bare (110)-oriented molybdenum surface, surface Mo atom (bonded to 10 Mo, and to 2 C and Mg of the adsorbate; 0.1 Å above the adsorbate-free surface's top heavy atom; one of 2 alike) beside intact adsorbed MgCp2, coverage 0.89 per nm² / r2SCAN ΔSCF on r2SCAN+rVV10 geometries (remark: its lab check passed, but had no case like this; partly dissociated, with a bond stretched by over 18%) / Mo 3d5/2 binding energy (referenced to the Fermi level, calibrated to one measured line) 227.81 eV / ΔBE(Mo 3d5/2) vs. the substrate peak -0.09 eV / initial-state contribution to the Mo 3d5/2 core-level shift relative to the substrate peak 0.01 eV / Mo 3d5/2 final-state shift vs. the substrate line -0.10 eV
silanol-terminated SiO2 (α-cristobalite, (101) face) with 4.9 single ≡Si–OH sites per nm², Mo atom (in Cl3HMoO2; bonded to 2 O and 3 Cl, and to O of the surface) of the adsorbed product of the step O-MoCl4* + H2O2 → O-MoCl3(OOH)* + HCl (earlier: MoCl5 binds at O-H and loses Cl as HCl), coverage 0.61 per nm² / HSE06 ΔSCF on r2SCAN+rVV10 geometries (remark: its lab check passed, but had no case like this; its calibration, in a metal, may not carry over; the product may have lower forms; about the mean of a spin-split line; functionals disagree widely; less sure for a transition metal in a compound) / Mo 3d5/2 BE (vs. E_vac of the adsorbate-free surface, one-point calibration to experiment) 239.10 eV
bare Ni(111), Mo atom (in ClMoO2; bonded to 2 O and Cl, and to Ni of the surface) of reacted MoO2Cl2 (split into ClMoO2 (on Ni) and Cl (on Ni)), coverage 1.20 per nm² / r2SCAN ΔSCF on r2SCAN+rVV10 geometries (remark: its lab check passed, but had no case like this; its calibration, in a metal, may not carry over; other products may be lower; less sure for a transition metal in a compound) / Mo 3d5/2 binding energy (referenced to the Fermi level, calibrated to one measured line) 229.42 eV
bare (0001)-oriented cobalt surface, Mo atom (in ClMoO2; bonded to 2 O and Cl, and to Co of the surface) of the adsorbed product of the step MoO2Cl2 → MoO2Cl* + Cl*, coverage 1.19 per nm² / PBEsol ΔSCF on r2SCAN+rVV10 geometries (remark: its lab check passed, but had no case like this; its calibration, in a metal, may not carry over; the product may have lower forms; less sure for a transition metal in a compound) / Mo 3d5/2 binding energy (referenced to the Fermi level, calibrated to one measured line) 229.23 eV
bare Ru(0001), Mo atom (bonded to 4 N, and to Ru of the surface) of intact adsorbed Mo(NtBu)2(NMe2)2, coverage 0.63 per nm² / PBEsol ΔSCF on r2SCAN+rVV10 geometries (remark: its lab check passed, but had no case like this; partly dissociated, with a bond stretched by over 18%; its calibration, in a metal, may not carry over; less sure for a transition metal in a compound) / Mo 3d5/2 binding energy (referenced to the Fermi level, calibrated to one measured line) 228.67 eV
bixbyite (Ia-3) In2O3 with a hydroxylated (111) face carrying bridging OH at an areal density of 3.4 nm⁻², Mo atom (in F5Mo; bonded to 5 F, and to O of the surface) of reacted MoF6 (split into F5MoO (with O from the slab, on In) and F (on In)), coverage 0.56 per nm² / PBEsol ΔSCF on r2SCAN+rVV10 geometries (remark: its lab check passed, but had no case like this; its calibration, in a metal, may not carry over; other products may be lower; less sure, as electrons probably drifted into a level that the hole pulls down; functionals disagree widely; less sure for a transition metal in a compound) / Mo 3d5/2 BE (vs. E_vac of the adsorbate-free surface, one-point calibration to experiment) 237.39 eV
Mo(110)/a-SiO2/Mo(110) MIM structure with 1.8 added oxygen atoms per nm², Mo atom (bonded to 1 Ti at 2.59 Å, 10 Mo at 2.61 to 3.20 Å and 1 Si at 2.88 Å; bonded to the added Ti; in the electrode's outer plane) at Ti on Si's site (2.5 Å into the amorphous SiO2 from the electrode's outer plane) in a stack / PBEsol ΔSCF on r2SCAN geometries (remark: atoms' shifts narrowly missed their lab check; one small model of the interface; the stack has a lower, rebuilt form; includes a wider rearrangement of the stack) / Mo 3d5/2 BE (vs. EF, calibrated to one measured line) 227.79 eV / ΔEB(Mo 3d) relative to the electrode-interior average without the defect -0.34 eV / initial-state term of the Mo 3d XPS chemical shift, measured from the mean peak position within the electrode of the model without the defect -0.32 eV / Mo 3d final-state shift vs. the mean peak position in the electrode interior in the absence of the defect -0.02 eV
bare (111)-oriented iridium surface, Mo atom (in Cl2MoO; bonded to O and 2 Cl, and to 2 Ir of the surface) of the adsorbed product of the step MoO2Cl2 → MoOCl2* + O*, coverage 0.98 per nm² / PBEsol ΔSCF on r2SCAN+rVV10 geometries (remark: its lab check passed, but had no case like this; its calibration, in a metal, may not carry over; the product may have lower forms; less sure for a transition metal in a compound) / Mo 3d5/2 binding energy (referenced to the Fermi level, calibrated to one measured line) 229.19 eV